DFT results

amorphous phase of In-Ga-Zn-O with 3:1:2 cation stoichiometry, In atom (neighbours O at 2.10, 2.12, 2.17 and 2.33 Å; H at 1.85 Å; nearest metal In at 3.04 Å; 1.85 Å from the defect) at an O vacancy holding one H (charge +1; as H on metal; the missing O was bonded to 1 In and 3 Zn; nearest metals Zn at 2.0 Å, In at 2.1 Å, Zn at 2.4 Å, Zn at 2.5 Å and Zn at 3.4 Å) / LAK on r2SCAN geometries (remark: such values missed their lab check, which had only other elements; a learned potential made the glass) / quadrupole coupling C_Q of ¹¹⁵In: 187 MHz / field-gradient asymmetry η: 0.46
amorphous In2O3, In atom (bonded to 6 O; 3.69 Å from the defect) at interstitial H (charge -1; as a hydroxyl; nearest metals In at 2.7 Å, In at 2.9 Å, In at 2.9 Å, In at 3.0 Å and In at 3.2 Å) / DFT-r2SCAN (remark: such values missed their lab check, which had only other elements; a learned potential made the glass; the structure isn't a minimum in HSE06; it may ionize in a larger cell; metals trap two of the electrons, and in HSE06 such forms are almost never as stable as charge +1; includes a lasting rearrangement of the glass) / quadrupole coupling C_Q of ¹¹⁵In: 311 MHz / field-gradient asymmetry η: 0.44
amorphous InGaZnO4 with a low mass density of 5.53 g cm⁻³, In atom (bonded to 5 O at 2.09 to 2.17 Å), pristine, quenched model 3 / DFT-r2SCAN (remark: such values missed their lab check, which had only other elements; a learned potential made the glass) / quadrupole coupling C_Q of ¹¹⁵In: -166 MHz / field-gradient asymmetry η: 0.64
amorphous In-Ga-Zn oxide (In:Ga:Zn = 1:1:2), In atom (bonded to 5 O; 3.93 Å from the defect) at an O vacancy (charge 0; the missing O was bonded to 1 In, 1 Ga and 2 Zn; nearest metals Zn at 1.8 Å, Ga at 2.1 Å, In at 2.5 Å, Zn at 2.6 Å and Zn at 2.9 Å) / HSE06 on r2SCAN geometries (remark: such values missed their lab check, which had only other elements; a learned potential made the glass) / quadrupole coupling C_Q of ¹¹⁵In: -259 MHz
amorphous oxide of In and Ga in the atomic ratio 2:1, In atom (bonded to 6 O; 3.20 Å from the defect) at interstitial H (charge -1; as a hydroxyl; nearest metals Ga at 2.4 Å, In at 2.7 Å, In at 2.8 Å, In at 2.8 Å and In at 3.2 Å) / HSE06 on r2SCAN geometries (remark: such values missed their lab check, which had only other elements; a learned potential made the glass; it may ionize in a larger cell; metals trap two of the electrons, and in HSE06 such forms are almost never as stable as charge +1) / quadrupole coupling C_Q of ¹¹⁵In: -198 MHz
amorphous phase of In-Ga-Zn-O with 5:1:3 cation stoichiometry, In atom (bonded to 5 O; to 6 O without the defect; 2.24 Å from the defect) at an O vacancy (charge 0; the missing O was bonded to 3 In and 1 Zn; nearest metals Zn at 1.6 Å, In at 2.0 Å, In at 2.2 Å, In at 2.4 Å and In at 3.6 Å) / HSE06 on r2SCAN geometries (remark: such values missed their lab check, which had only other elements; a learned potential made the glass; it may ionize in a larger cell) / quadrupole coupling C_Q of ¹¹⁵In: -226 MHz
amorphous In-Ga-Zn oxide (In:Ga:Zn = 3:1:1), In atom (bonded to 5 O; 3.15 Å from the defect) at interstitial H (charge -1; as a hydroxyl; nearest metals In at 2.5 Å, Zn at 2.7 Å, In at 2.7 Å, In at 2.8 Å and In at 3.1 Å) / HSE06 on r2SCAN geometries (remark: such values missed their lab check, which had only other elements; a learned potential made the glass; it may ionize in a larger cell; metals trap two of the electrons, and in HSE06 such forms are almost never as stable as charge +1; includes a lasting rearrangement of the glass) / quadrupole coupling C_Q of ¹¹⁵In: 206 MHz
amorphous oxide of In and Ga in the atomic ratio 3:1, In atom (bonded to 6 O at 2.08 to 2.32 Å), pristine, quenched model 4 / DFT-r2SCAN (remark: such values missed their lab check, which had only other elements; a learned potential made the glass) / quadrupole coupling C_Q of ¹¹⁵In: -160 MHz / field-gradient asymmetry η: 0.39
amorphous phase of In-Ga-Zn-O with 10:1:1 cation stoichiometry, In atom (bonded to 6 O; 3.63 Å from the defect) at an O vacancy (charge 0; the missing O was bonded to 3 In; nearest metals In at 1.8 Å, In at 2.3 Å, In at 2.3 Å, In at 3.1 Å and In at 3.6 Å) / DFT-r2SCAN (remark: such values missed their lab check, which had only other elements; a learned potential made the glass; it may ionize in a larger cell) / quadrupole coupling C_Q of ¹¹⁵In: -228 MHz / field-gradient asymmetry η: 0.62
amorphous phase of In-Ga-Zn-O with 2:1:3 cation stoichiometry, In atom (bonded to 5 O; 3.14 Å from the defect) at an O vacancy (charge +2; the missing O was bonded to 2 In and 2 Zn; nearest metals Zn at 2.5 Å, Zn at 2.5 Å, In at 2.5 Å, In at 3.0 Å and Zn at 3.1 Å) / DFT-r2SCAN (remark: such values missed their lab check, which had only other elements; a learned potential made the glass) / quadrupole coupling C_Q of ¹¹⁵In: 214 MHz / field-gradient asymmetry η: 0.79
amorphous oxide of In and Zn in the atomic ratio 1:1, In atom (with a share of the trapped electrons; neighbours O at 2.08, 2.14 and 2.23 Å; nearest metal In at 2.83 Å; 1.76 Å from the defect) at an O vacancy (charge 0; the missing O was bonded to 3 In; nearest metals In at 1.8 Å, In at 1.9 Å, In at 2.7 Å, Zn at 3.0 Å and Zn at 3.3 Å) / LAK on r2SCAN geometries (remark: such values missed their lab check, which had only other elements; a learned potential made the glass; the sign means little, as η is near 1) / quadrupole coupling C_Q of ¹¹⁵In: -280 MHz / field-gradient asymmetry η: 0.94
amorphous phase of In-Ga-Zn-O with 2:2:1 cation stoichiometry, In atom (bonded to 6 O; 3.84 Å from the defect) at interstitial H (charge +1; as a hydroxyl; nearest metals Ga at 2.3 Å, Ga at 2.4 Å, Ga at 2.6 Å, Zn at 2.7 Å and In at 2.7 Å) / DFT-r2SCAN (remark: such values missed their lab check, which had only other elements; a learned potential made the glass) / quadrupole coupling C_Q of ¹¹⁵In: 130 MHz / field-gradient asymmetry η: 0.75
amorphous oxide of In and Ga in the atomic ratio 1:1, In atom (bonded to 6 O at 2.10 to 2.36 Å), pristine, quenched model 4 / HSE06 on r2SCAN geometries (remark: such values missed their lab check, which had only other elements; a learned potential made the glass) / quadrupole coupling C_Q of ¹¹⁵In: -189 MHz
amorphous In-Zn oxide (In:Zn = 2:1), In atom (bonded to 6 O; 3.37 Å from the defect) at interstitial H (charge -1; as H on metal; nearest metals Zn at 1.7 Å, In at 1.8 Å, Zn at 3.0 Å, In at 3.2 Å and In at 3.3 Å) / LAK on r2SCAN geometries (remark: such values missed their lab check, which had only other elements; a learned potential made the glass; usually not the lowest form at this charge) / quadrupole coupling C_Q of ¹¹⁵In: 197 MHz
amorphous oxide of In and Zn in the atomic ratio 1:3, In atom (bonded to 5 O at 2.02 to 2.56 Å), pristine, quenched model 4 / LAK on r2SCAN geometries (remark: such values missed their lab check, which had only other elements; a learned potential made the glass) / quadrupole coupling C_Q of ¹¹⁵In: -248 MHz
amorphous oxide of In and Zn in the atomic ratio 1:2, In atom (bonded to 5 O; 2.70 Å from the defect) at interstitial H (charge +1; as a hydroxyl; nearest metals Zn at 2.4 Å, Zn at 2.6 Å, Zn at 2.6 Å, In at 2.7 Å and Zn at 2.8 Å) / LAK on r2SCAN geometries (remark: such values missed their lab check, which had only other elements; a learned potential made the glass) / quadrupole coupling C_Q of ¹¹⁵In: -280 MHz